DFT results

Zr on Hf's site next to interstitial H in monoclinic HfO2 (P21/c) (net spin 1 μB at charge 0 and 0 μB at charge -1, in a metastable form at charge -1) was studied in DD-r²SCAN (remark: one charge is never the lowest (negative U); a lower electronic state was found; such values missed their lab check), where its ΔE_rel at q = 0, initial geometry q = -1 equals 0.87 eV, its Huang–Rhys S of the final charge state 0 after a vertical transition at the geometry of charge state -1 equals 23, its accepting-mode phonon energy ħΩ for charge state 0, along the 0/-1 configuration coordinate equals 29 meV, its ΔE_rel at q = -1, initial geometry q = 0 equals 0.70 eV, its Huang–Rhys S of the final charge state -1 after a vertical transition at the geometry of charge state 0 equals 17 and its accepting-mode phonon energy ħΩ for charge state -1, along the 0/-1 configuration coordinate equals 30 meV.

Within HSE, an Y_Ge center in diamond-cubic Ge (net spin 0 μB at charge +1 and 1 μB at charge 0) (remark: it has rearranged away from the named sites; one charge is never the lowest (negative U); such values missed their lab check) is found to have a ΔE_rel at q = +1, initial geometry q = 0 of 0.04 eV, a Huang–Rhys S of the final charge state +1 after a vertical transition at the geometry of charge state 0 of 2.5, an accepting-mode phonon energy ħΩ for charge state +1, along the +1/0 configuration coordinate of 15 meV, a ΔE_rel at q = 0, initial geometry q = +1 of 0.04 eV, a Huang–Rhys S of the final charge state 0 after a vertical transition at the geometry of charge state +1 of 2.5 and an accepting-mode phonon energy ħΩ for charge state 0, along the +1/0 configuration coordinate of 16 meV.

Within HISS, a Pd_Si center in alpha-quartz SiO2 (net spin 1 μB at charge +1 and 2 μB at charge 0) (remark: the spin is unsure; a lower state was found; such values missed their lab check) is found to have a ΔE_rel at q = +1, initial geometry q = 0 of 0.94 eV, a Huang–Rhys S of the final charge state +1 after a vertical transition at the geometry of charge state 0 of 28, an accepting-mode phonon energy ħΩ for charge state +1, along the +1/0 configuration coordinate of 24 meV, a ΔE_rel at q = 0, initial geometry q = +1 of 1.14 eV, a Huang–Rhys S of the final charge state 0 after a vertical transition at the geometry of charge state +1 of 29 and an accepting-mode phonon energy ħΩ for charge state 0, along the +1/0 configuration coordinate of 30 meV.

The (H_i + C_Si) complex in beta-Si3N4 (net spin 1 μB at charge -2 and 0 μB at charge -3, in a metastable form at charge -3) was studied in r²SCAN (remark: it has rearranged away from the named sites; one charge is never the lowest (negative U); such values missed their lab check), where its ΔE_rel at q = -2, initial geometry q = -3 equals 1.73 eV, its Huang–Rhys S of the final charge state -2 after a vertical transition at the geometry of charge state -3 equals 32, its accepting-mode phonon energy ħΩ for charge state -2, along the -2/-3 configuration coordinate equals 49 meV, its ΔE_rel at q = -3, initial geometry q = -2 equals 1.81 eV, its Huang–Rhys S of the final charge state -3 after a vertical transition at the geometry of charge state -2 equals 23 and its accepting-mode phonon energy ħΩ for charge state -3, along the -2/-3 configuration coordinate equals 76 meV.

Ag on Ga's site in wurtzite GaN (P63mc) (net spin 2 μB at charge 0 and 1 μB at charge -1) was studied in DD-r²SCAN (remark: such values missed their lab check), where its ΔE_rel at q = 0, initial geometry q = -1 equals 0.40 eV, its Huang–Rhys S of the final charge state 0 after a vertical transition at the geometry of charge state -1 equals 9.1, its accepting-mode phonon energy ħΩ for charge state 0, along the 0/-1 configuration coordinate equals 34 meV, its ΔE_rel at q = -1, initial geometry q = 0 equals 0.42 eV, its Huang–Rhys S of the final charge state -1 after a vertical transition at the geometry of charge state 0 equals 9.3 and its accepting-mode phonon energy ħΩ for charge state -1, along the 0/-1 configuration coordinate equals 36 meV.

Within DD-r²SCAN, a C_i center in 4H-SiC (net spin 2 μB at charge 0 and 1 μB at charge -1, in a metastable form at charge 0) (remark: such values missed their lab check) is found to have a ΔE_rel at q = 0, initial geometry q = -1 of 1.12 eV, a Huang–Rhys S of the final charge state 0 after a vertical transition at the geometry of charge state -1 of 25, an accepting-mode phonon energy ħΩ for charge state 0, along the 0/-1 configuration coordinate of 43 meV, a ΔE_rel at q = -1, initial geometry q = 0 of 0.86 eV, a Huang–Rhys S of the final charge state -1 after a vertical transition at the geometry of charge state 0 of 15 and an accepting-mode phonon energy ħΩ for charge state -1, along the 0/-1 configuration coordinate of 55 meV.

Within r²SCAN, a Cd_Al center in corundum (Al2O3) (net spin 2 μB at charge +1 and 1 μB at charge 0) (remark: such values missed their lab check) is found to have a ΔE_rel at q = +1, initial geometry q = 0 of 0.66 eV, a Huang–Rhys S of the final charge state +1 after a vertical transition at the geometry of charge state 0 of 9.9, an accepting-mode phonon energy ħΩ for charge state +1, along the +1/0 configuration coordinate of 42 meV, a ΔE_rel at q = 0, initial geometry q = +1 of 0.68 eV, a Huang–Rhys S of the final charge state 0 after a vertical transition at the geometry of charge state +1 of 10 and an accepting-mode phonon energy ħΩ for charge state 0, along the +1/0 configuration coordinate of 45 meV.

Within r²SCAN, Sb on Si's site next to interstitial H in zinc-blende SiGe (F-43m) (an ordered alloy, net spin 0 μB at charge +2 and 1 μB at charge +1, in a metastable form at charge +1) (remark: one charge is never the lowest (negative U); the pair isn't bound at some charges; such values missed their lab check) is found to have a ΔE_rel at q = +2, initial geometry q = +1 of 0.06 eV, a Huang–Rhys S of the final charge state +2 after a vertical transition at the geometry of charge state +1 of 2.9, an accepting-mode phonon energy ħΩ for charge state +2, along the +2/+1 configuration coordinate of 21 meV, a ΔE_rel at q = +1, initial geometry q = +2 of 0.06 eV, a Huang–Rhys S of the final charge state +1 after a vertical transition at the geometry of charge state +2 of 2.8 and an accepting-mode phonon energy ħΩ for charge state +1, along the +2/+1 configuration coordinate of 20 meV.

Within HSE, a Co_i center in zinc-blende InP (F-43m, no. 216) (remark: a lower state may be missing; unreliable, as a larger cell changes the relaxation energy greatly; this method missed its lab check on levels) is found to have a dFC (electron capture, initial charge state +2) of 0.17 eV and a ⟨ħω⟩ (e⁻ capture, initial q = +2) of 32 meV.

The (C_i + Ga_Si) complex in diamond cubic Si (Fd-3m, no. 227) (net spin 0 μB at charge +1 and 1 μB at charge 0, in a metastable form at charge +1) was studied in r²SCAN (remark: one charge would lose its carrier to a band; such values missed their lab check), where its ΔE_rel at q = +1, initial geometry q = 0 equals 0.03 eV, its Huang–Rhys S of the final charge state +1 after a vertical transition at the geometry of charge state 0 equals 1.4, its accepting-mode phonon energy ħΩ for charge state +1, along the +1/0 configuration coordinate equals 25 meV, its ΔE_rel at q = 0, initial geometry q = +1 equals 0.04 eV, its Huang–Rhys S of the final charge state 0 after a vertical transition at the geometry of charge state +1 equals 1.4 and its accepting-mode phonon energy ħΩ for charge state 0, along the +1/0 configuration coordinate equals 26 meV.

A vacancy of N in wurtzite AlN (P63mc) (net spin 0 μB at charge +3 and 1 μB at charge +2) was studied in r²SCAN (remark: such values missed their lab check), where its ΔE_rel at q = +3, initial geometry q = +2 equals 1.01 eV, its Huang–Rhys S of the final charge state +3 after a vertical transition at the geometry of charge state +2 equals 25, its accepting-mode phonon energy ħΩ for charge state +3, along the +3/+2 configuration coordinate equals 35 meV, its ΔE_rel at q = +2, initial geometry q = +3 equals 1.19 eV, its Huang–Rhys S of the final charge state +2 after a vertical transition at the geometry of charge state +3 equals 27 and its accepting-mode phonon energy ħΩ for charge state +2, along the +3/+2 configuration coordinate equals 38 meV.

A Ta_i center in C40 MoSi2 was studied in r²SCAN with HSE06 band edges (remark: an unsure finite-size correction; a lower state may be missing; the guest may have taken a host atom's site; unreliable, as a larger cell changes the relaxation energy greatly; this method missed its lab check on levels), where its structural relaxation energy after a defect of charge -1 captures a hole equals 0.08 eV.

A Ru_Zr center in monoclinic ZrO2 (P21/c, no. 14) (net spin 2 μB at charge +2 and 3 μB at charge +1) was studied in DD-r²SCAN (remark: the spin is unsure; a lower electronic state was found; from an extrapolated curve; such values missed their lab check), where its ΔE_rel at q = +2, initial geometry q = +1 equals 1.11 eV and its Huang–Rhys S of the final charge state +2 after a vertical transition at the geometry of charge state +1 equals 28.

A vacancy of O next to interstitial H in InGaZnO4 (P2/m) (with its cations ordered, on the O site with 3 In + 1 Zn neighbours at a mean 2.12 Å, net spin 1 μB at charge +2 and 0 μB at charge +1, in a metastable form at charge +1) was studied in HISS (remark: one charge is never the lowest (negative U); the pair isn't bound at some charges; such values missed their lab check), where its ΔE_rel at q = +2, initial geometry q = +1 equals 1.47 eV and its ΔE_rel at q = +1, initial geometry q = +2 equals 1.04 eV.

Interstitial Ga in β-Ga2O3 (C2/m) (net spin 0 μB at charge +3 and 1 μB at charge +2) was studied in DD-r²SCAN (remark: one charge is never the lowest (negative U); such values missed their lab check), where its ΔE_rel at q = +3, initial geometry q = +2 equals 1.76 eV, its Huang–Rhys S of the final charge state +3 after a vertical transition at the geometry of charge state +2 equals 45, its accepting-mode phonon energy ħΩ for charge state +3, along the +3/+2 configuration coordinate equals 35 meV and its accepting-mode phonon energy ħΩ for charge state +2, along the +3/+2 configuration coordinate equals 38 meV.

Within r²SCAN, Tc on Ga's site in zinc-blende GaP (F-43m) (net spin 0 μB at charge 0 and 1 μB at charge -1) (remark: such values missed their lab check) is found to have a ΔE_rel at q = 0, initial geometry q = -1 of 0.16 eV, a Huang–Rhys S of the final charge state 0 after a vertical transition at the geometry of charge state -1 of 8.1, an accepting-mode phonon energy ħΩ for charge state 0, along the 0/-1 configuration coordinate of 19 meV, a ΔE_rel at q = -1, initial geometry q = 0 of 0.16 eV, a Huang–Rhys S of the final charge state -1 after a vertical transition at the geometry of charge state 0 of 7.9 and an accepting-mode phonon energy ħΩ for charge state -1, along the 0/-1 configuration coordinate of 18 meV.